Calculated properties

Crystal  Space group  Functional  Result
C12H11NO3S2  P-1  r2SCAN+rVV10  electron effective mass at 5° from the b axis 0.72 m_e; electron effective mass along a direction 15° from [100] 3.2 m_e; me* at 7° from the ab-plane normal 20 m_e
Rb2SiP4O13  P-1  r2SCAN  conduction-band effective mass 16° off the ac-plane normal 0.50 m_e; electron effective mass at 19° from the c axis 0.53 m_e; electron effective mass along a direction 4° from [100] 0.55 m_e
ScPaBa2As4  P2/m  r2SCAN+rVV10  electron effective mass at 3° from [101] 0.24 m_e; electron effective mass along b 0.31 m_e; electron effective mass at 7° from [10−1] 1.3 m_e
MoKCl5  C2/c  r2SCAN+U+rVV10  electron effective mass along b 1.3 m_e
Hf2MgO5  Cmcm  r2SCAN  effective mass of electrons along the crystallographic a axis 0.61 m_e; electron effective mass along b 0.64 m_e; effective electron mass in the c direction 0.72 m_e
PtRb2I4Br2  I4/mmm  r2SCAN+rVV10  electron effective mass in the ab plane 0.33 m_e; effective electron mass in the c direction 0.55 m_e
Pb2K6O5  P-1  r2SCAN  electron effective mass along a direction 4° from [100] 0.67 m_e; electron effective mass at 17° from the c axis 2.3 m_e; conduction-band effective mass 17° off the ac-plane normal 3.1 m_e
FeAgLaCaO6  P1  r2SCAN+U  electron effective mass at 10° from [111] 1.1 m_e; electron effective mass at 19° from [1−11] 1.6 m_e; electron effective mass at 11° from [10−1] 3.4 m_e